First-principles data

According to r2SCAN+rVV10, NaCeTeSe (space group R3m) has a modulus of the Ce atomic spin moment with SO coupling of 1.01 Bohr magnetons.
At the DFT-r2SCAN level, tetragonal Nb$_{2}$WFe (space group P4/mmm) shows a modulus of the Nb atomic spin moment with SO coupling of 0.31 Bohr magnetons, a modulus of the Fe atomic spin moment with SO coupling of 2.20 Bohr magnetons and a total spin magnetic moment with spin-orbit coupling of 1.23 μB per formula unit.
At the DFT-r2SCAN level, monoclinic Sr$_{2}$YbRuO$_{6}$ (space group P2$_{1}$/c) shows a modulus of the Yb atomic spin moment with SO coupling of 0.85 Bohr magnetons and a modulus of the Ru atomic spin moment with SO coupling of 1.56 Bohr magnetons.
At the r2SCAN+rVV10 level, monoclinic Tl$_{2}$TaBr$_{2}$Cl$_{4}$ (space group C2/m) shows a modulus of the Ta atomic spin moment with SO coupling of 0.51 Bohr magnetons.
At the r2SCAN+rVV10 level, Cs3Ca2PuCl9 (space group P-3m1) shows a modulus of the Pu atomic spin moment with SO coupling of 5.22 Bohr magnetons.
According to DFT-r2SCAN, tetragonal NpPd$_{5}$Al$_{2}$ (space group I4/mmm) has a modulus of the Np atomic spin moment with SO coupling of 3.44 Bohr magnetons.
At the r2SCAN+U level, tetragonal Li$_{2}$PuTiF$_{8}$ (space group I$\bar{4}$) shows a modulus of the Pu atomic spin moment with SO coupling of 4.29 Bohr magnetons, a modulus of the Ti atomic spin moment with SO coupling of 0.79 Bohr magnetons and a total spin magnetic moment with spin-orbit coupling of 5.85 μB per formula unit.
At the DFT-r2SCAN level, CrRh4Pt (space group Pmmm) shows a modulus of the Cr atomic spin moment with SO coupling of 2.64 Bohr magnetons.
According to DFT-r2SCAN, tetragonal V$_{4}$MoSb$_{4}$ (space group I4/m) has a modulus of the V atomic spin moment with SO coupling of 1.42 Bohr magnetons and a modulus of the Mo atomic spin moment with SO coupling of 0.68 Bohr magnetons.
According to DFT-r2SCAN, FeRhPt2 (space group P4/mmm) has a modulus of the Fe atomic spin moment with SO coupling of 3.31 Bohr magnetons, a modulus of the Rh atomic spin moment with SO coupling of 0.93 Bohr magnetons, a modulus of the Pt atomic spin moment with SO coupling of 0.42 Bohr magnetons and a total spin magnetic moment with spin-orbit coupling of 4.92 μB per formula unit.
At the DFT-r2SCAN level, monoclinic NaCoHfS$_{3}$ (space group P2$_{1}$/m) shows a modulus of the Co atomic spin moment with SO coupling of 1.89 Bohr magnetons and a total spin magnetic moment with spin-orbit coupling of 2.00 μB per formula unit.
At the DFT-r2SCAN level, orthorhombic Ni$_{2}$PdPt (space group Cmmm) shows a modulus of the Ni atomic spin moment with SO coupling of 0.96 Bohr magnetons, a modulus of the Pd atomic spin moment with SO coupling of 0.35 Bohr magnetons, a modulus of the Pt atomic spin moment with SO coupling of 0.35 Bohr magnetons and a total spin magnetic moment with spin-orbit coupling of 2.44 μB per formula unit.